Simulation summary

orthorhombic Ni2RhLa2 in Immm by HSE06 => volume 19.5 Å³ per atom
orthorhombic ordered Hf0.5Zr0.5B2 in Pmmm, periodic 1/1 multilayer by r²SCAN => calculated band gap 0.00 eV
orthorhombic PtTa in Pmma by HISS+SOC => density of states within about 0.2 eV of the Fermi level 0.584 states/eV per atom, mean Fermi velocity 4.422 10⁵ m/s
tetragonal PdRuTi4 in P4/mmm by PBEsol => phonon-limited resistivity at 300 K 19.0 μΩ cm
monoclinic ZrZnIn2N4 in Pm by r²SCAN (remark: without LO-TO splitting) => highest zone-center phonon 664 cm⁻¹
Sr3Bi2S4Te2 in R-3m by rVV10 => electron effective mass 0.19 electron masses
Co2CrS4 in P-42m by rVV10 => volume 19.0 Å³ per atom
Sr2GaSbO6 in I4/m by MACE-MPA-0 (machine-learned potential) => formation energy -2.38 eV per atom
orthorhombic Pt2Ta in Immm by HSE06 => lowest optical phonon at the zone centre (negative if imaginary) 110.1 cm⁻¹
monoclinic CaAsH in P21/m, at the lattice parameters of SrAsH by PBEsol0+SOC => calculated band gap 1.90 eV
YZrN2 in P4/mmm by PBEsol => elastic constant C13 91.78 GPa, elastic constant C33 476.7 GPa, elastic constant C44 143.7 GPa, Drude plasma energy (mean over directions) 6.272 eV, Drude plasma energy (in the basal plane) 6.285 eV, Drude plasma energy (along c) 6.245 eV
ZnCdSn2P3Sb in P1 by PET-OMAD-S (machine-learned potential) => shear modulus (Hill average) 27.67 GPa, Young's modulus (Hill average) 71.80 GPa, Poisson's ratio (Hill average) 0.297, longitudinal speed of sound in a polycrystal 4.330 km/s, transverse speed of sound in a polycrystal 2.325 km/s, elastic Debye temperature 262.4 K
hexagonal Zr4AsC2S in P-6m2 by HSE06 (remark: doubtful: it includes the strain energy of another functional's geometry) => formation energy -1.36 eV per atom
orthorhombic Al2GaB2N5 in Imm2 by PET-OMAD-S (machine-learned potential) => formation energy -1.00 eV per atom
orthorhombic Bi2S2Se in Pnnm by PET-OMat-S (machine-learned potential) => volume 30.9 Å³ per atom
monoclinic ordered ScOI0.75Br0.25 in Cm by r2SCAN+D3(BJ) => volume 21.6 Å³ per atom